Calculated properties

the gas-phase reaction Rh(acnac)3 → Rh(acnac)2 + acnac, acnac: 4-methylamino-3-penten-2-onato | r²SCAN-D4//PBE0-D3(BJ) (remark: not checked against measurements) | DH_298 (bond dissociation enthalpy): 288.2 kJ/mol
gas-phase reaction AlCl2(NMe2) → AlCl2 + NMe2 | ωB97M-V//PBE0-D3(BJ) (remark: not checked against measurements) | DH_298 (bond dissociation enthalpy): 394.7 kJ/mol | reaction free energy at 298 K and 1 bar: 338 kJ/mol | reaction free energy at 500 K and 1 bar: 299 kJ/mol | reaction free energy at 700 K and 1 bar: 261 kJ/mol
gas-phase reaction HfCl2(NH2)2 → HfCl2(NH2) + NH2 | PBE0-D3(BJ) (remark: not checked against measurements) | DH_298 (bond dissociation enthalpy): 431.2 kJ/mol | entropy of reaction, ΔS$_{rxn}$ (T = 298 K, P = 1 bar): 154 J/(mol K)
gas-phase reaction BiCl2(SMe) → BiCl2 + SMe | ωB97M(2)//PBE0-D3(BJ) (remark: not checked against measurements) | DH_298 (bond dissociation enthalpy): 217.3 kJ/mol
gas-phase reaction Y(acac)3 → Y(acac)2 + acac, acac: acetylacetonato | PBE0-D3(BJ) (remark: not checked against measurements; the functionals disagree widely) | DH_298 (bond dissociation enthalpy): 478.4 kJ/mol | entropy of reaction, ΔS$_{rxn}$ (T = 298 K, P = 1 bar): 197 J/(mol K)
gas-phase reaction Zr(NH2)2(NMe2)2 → Zr(NH2)(NMe2)2 + NH2 | ωB97M-V//PBE0-D3(BJ) (remark: not checked against measurements) | DH_298 (bond dissociation enthalpy): 417.8 kJ/mol | reaction free energy at 298 K and 1 bar: 373 kJ/mol | reaction free energy at 500 K and 1 bar: 343 kJ/mol | reaction free energy at 700 K and 1 bar: 314 kJ/mol
the gas-phase reaction Zr(NMe2)3(OSiH3) → Zr(NMe2)2(OSiH3) + NMe2 | PBE0-D3(BJ) (remark: not checked against measurements) | DH_298 (bond dissociation enthalpy): 352.6 kJ/mol | entropy of reaction, ΔS$_{rxn}$ (T = 298 K, P = 1 bar): 194 J/(mol K)
gas-phase reaction BiCl2(NEtMe) → BiCl2 + NEtMe | r²SCAN-D4//PBE0-D3(BJ) (remark: not checked against measurements) | DH_298 (bond dissociation enthalpy): 170.0 kJ/mol
gas-phase reaction In(nBu)Cl2 → InCl2 + nBu | CCSD(T)//PBE0-D3(BJ) (remark: not checked against measurements) | DH_298 (bond dissociation enthalpy): 256.2 kJ/mol
gas-phase reaction P(vinyl)Cl2 → PCl2 + vinyl | ωB97M-V//PBE0-D3(BJ) in PySCF (remark: not checked against measurements) | DH_298 (bond dissociation enthalpy): 332.4 kJ/mol
gas-phase reaction NbF4(hmds) → NbF4 + hmds, hmds: bis(trimethylsilyl)amido | PBE0-D3(BJ) (remark: not checked against measurements) | DH_298 (bond dissociation enthalpy): 370.8 kJ/mol | entropy of reaction, ΔS$_{rxn}$ (T = 298 K, P = 1 bar): 231 J/(mol K)
gas-phase reaction GaMe2(NC4H8) → GaMe2 + NC4H8, NC4H8: pyrrolidino | PBE0-D3(BJ) (remark: not checked against measurements) | DH_298 (bond dissociation enthalpy): 311.7 kJ/mol | entropy of reaction, ΔS$_{rxn}$ (T = 298 K, P = 1 bar): 175 J/(mol K)